DFT results

According to r²SCAN, Fe2MnGa [Immm, #71] has a resistivity–mean free path product along the worst axis of 11.7 ×10⁻¹⁶ Ω m² and a current spin polarization of 79 %.

According to r²SCAN, Rh2Cd5 [Pbam, #55] has a resistivity–mean free path product along the worst axis of 37.4 ×10⁻¹⁶ Ω m².

At the r²SCAN level, Sr8PdIn2 [C2/m, #12] shows a resistivity–mean free path product along the worst axis of 60.3 ×10⁻¹⁶ Ω m² and a current spin polarization of 10 %.

According to r²SCAN, Ti4TaZn5 [P4/mmm] has a resistivity–mean free path product along the worst axis of 30.4 ×10⁻¹⁶ Ω m².

According to r²SCAN, MnGe [P63/mmc, #194] has a resistivity–mean free path product along the worst axis of 16.4 ×10⁻¹⁶ Ω m² and a current spin polarization of 61 %.

According to r²SCAN, ZrMoB3 [Cmcm] has a resistivity–mean free path product along the worst axis of 18.9 ×10⁻¹⁶ Ω m².

According to r²SCAN, LaY4Ag [P4/mmm, #123] has a resistivity–mean free path product along the worst axis of 85.2 ×10⁻¹⁶ Ω m².

At the r2SCAN+U level, CaNi2O4 [Cmcm, #63] shows a resistivity–mean free path product along the worst axis of 114 ×10⁻¹⁶ Ω m² and a current spin polarization of 100 %.

At the r²SCAN level, Y2CuSi3 [Imm2, #44] shows a resistivity–mean free path product along the worst axis of 29.4 ×10⁻¹⁶ Ω m².

At the r2SCAN+rVV10 level, Te3Se [Pmmn, #59] shows a resistivity–mean free path product along the worst axis of 82.5 ×10⁻¹⁶ Ω m².

According to r²SCAN, CaPd2Au10 [Fmmm, #69] has a resistivity–mean free path product along the worst axis of 19.2 ×10⁻¹⁶ Ω m².

According to r²SCAN, Mn3B2 [P4/mbm] has a resistivity–mean free path product along the worst axis of 13.2 ×10⁻¹⁶ Ω m² and a current spin polarization of 10 %.

According to r2SCAN+rVV10, La4Bi2SeS [Imma] has a resistivity–mean free path product along the worst axis of 33.6 ×10⁻¹⁶ Ω m².

According to r²SCAN, Co2IrPt [R-3m, #166] has a resistivity–mean free path product along the worst axis of 11.1 ×10⁻¹⁶ Ω m² and a current spin polarization of 24 %.

At the r²SCAN level, TaCoIr [P63/mmc, #194] shows a resistivity–mean free path product along the worst axis of 24.0 ×10⁻¹⁶ Ω m².

At the r²SCAN level, NbMnPt2 [P4/mmm, #123] shows a resistivity–mean free path product along the worst axis of 21.6 ×10⁻¹⁶ Ω m² and a current spin polarization of -65 %.